First-principles data

Within r2SCAN, Bi on Zr's site in amorphous Ru50Zr50 (mean over sites) (remark: this method missed its lab check; a learned potential made the glass; only 1 site gave a value; sites were chosen for an easy hop of the host's atom) is found to have an activation energy of the vacancy hop relative to Zr's own (barrier difference less binding) of -0.45 eV.